Computed values

* Cs2ZrBr5I in I4mm, #107, neutral Li at an interstitial site, 36-atom cell, from the pure elements: PET-OMat-S (machine-learned potential) E_f -0.98 eV
* TiSiNbGe3 in C2, neutral Si-on-Nb antisite, 36-atom cell, from the pure elements: DFT-HSE06 (remark: doubtful: it includes the strain energy of another functional's geometry) E_f 4.59 eV